DFT results

According to ωB97M-V//ωB97X-D3(BJ), gaseous NiMe2(cod) (name: (1,5-cyclooctadiene)dimethylnickel) has a C 2p share of the extra electron's orbital in the relaxed anion of 66 %, a Ni 3d share of the extra electron's orbital in the relaxed anion of 19 %, a C 2s share of the extra electron's orbital in the relaxed anion of 6 %, a H 1s share of the extra electron's orbital in the relaxed anion of 5 % and a root-mean-square radius of the extra electron's orbital in the relaxed anion of 2.1 Å.